Simulation summary

When an In atom (bonded to 6 O; 3.91 Å from the defect) (the higher in coupling of 2 such) at an O vacancy holding one H (charge -1; as H on metal; the missing O was bonded to 2 In and 2 Zn; nearest metals In at 2.0 Å, Zn at 2.0 Å, In at 2.5 Å, Zn at 2.8 Å and Ga at 3.6 Å) in InGaZnO4 (amorphous) is calculated with DFT-r2SCAN (remark: such values missed their lab check, which had only other elements; a learned potential made the glass; it may ionize in a larger cell; metals trap two of the electrons, and in HSE06 such forms are almost never as stable as charge +1), the C_Q (e²qQ/h) of ¹¹⁵In is 309 MHz and the η (EFG) is 0.14.
When a surface O atom (bonded to Si, and to Hf of the adsorbate; 0.5 Å below the adsorbate-free surface's top heavy atom; one of 2 alike) beside the adsorbed product of the step O-H* + O-HfBr3* → (O)2HfBr2* + HBr (earlier: HfBr4 binds at O-H and loses Br as HBr) on a-SiO2 (4.1 OH/nm²) (adsorbed at an areal density of 0.69/nm²) is calculated with HSE06 ΔSCF on r2SCAN+rVV10 geometries (remark: its lab check passed, but had no case like this; one small patch, and a learned potential made the glass; the surface is metastable, as it has a lower form; the product may have lower forms), the oxygen 1s ionisation energy referred to the adsorbate-free surface's vacuum level after calibration against a single measured line is 537.54 eV and the O 1s CLS relative to the substrate component is -0.63 eV.